DFT results

r2SCAN predicts that SrCoF6 (R-3m) has a total magnetic moment per atom of 0.62 Bohr magnetons per atom. HSE06 predicts that MoAu5 (P-62m) (biaxial ε∥ = -1%, (0001) plane) has a total magnetic moment per atom of 0.18 Bohr magnetons per atom. r2SCAN+SOC gives Ce2Li2O2TeS (Imma) a total magnetic moment per atom of 0.24 Bohr magnetons per atom. PBEsol predicts that ε-tricobalt nitride (+1.6% biaxial strain parallel to (10-10), zero out-of-plane strain) has a total magnetic moment per atom of 0.67 Bohr magnetons per atom. HISS predicts that LuFeNO (P4/mmm) (spins up-down-up-down) has a total magnetic moment per atom of 0.00 Bohr magnetons per atom. HSE06 predicts that Pt2PdMn3 (P3m1) (alternating spin-up and spin-down (11-20) planes) has a total magnetic moment per atom of 0.00 Bohr magnetons per atom. PBEsol gives VCrMoMn (P42/mmc) a total magnetic moment per atom of 0.02 Bohr magnetons per atom. r2SCAN predicts that Sc3VCo4 (R-3m) (same cell size and shape as Sc3VRu4) (remark: doubtful) has a total magnetic moment per atom of 0.26 Bohr magnetons per atom.